monoclinic HfO2, pair made of a Nb dopant on a Hf site and a S dopant on an O site (NbHf–SO), charge -1, spin 1, on the O site with 3 Hf at a mean 2.08 Å, about C1 symmetry, nucleus: Hf with 7 O at 2.05 to 2.26 Å, 3.31 Å from the atom with the most spin
functional: r²SCAN on HSE06 geometries
remark: hardly checked against measurements for such a metal; the isotropic part lacks core polarization
isotropic component of the ¹⁷⁷Hf hyperfine tensor: 4.28 MHz
¹⁷⁷Hf dipolar HFC A_dip (A∥ = A_iso + 2A_dip): -0.12 MHz

ordered Hf0.5Zr0.5O2 in Pc, #7, pair made of a F dopant on an O site and a N dopant on an O site (FO–NO), polar orthorhombic phase, Hf and Zr in alternate (001) planes, charge +1, spin 1/2, on the O site with 1 Hf and 2 Zr at a mean 2.11 Å and the O site with 2 Hf and 1 Zr at a mean 2.11 Å, about C1 symmetry, nucleus: Hf with 5 O at 2.04 to 2.20 Å, 1 N at 2.17 Å and 1 F at 2.31 Å, 2.17 Å from the atom with the most spin
functional: PBEsol on HSE06 geometries
remark: this charge is never the stable one; the isotropic part lacks core polarization
isotropic component of the ¹⁷⁷Hf hyperfine tensor: -14.0 MHz
¹⁷⁷Hf dipolar HFC A_dip (A∥ = A_iso + 2A_dip): -0.58 MHz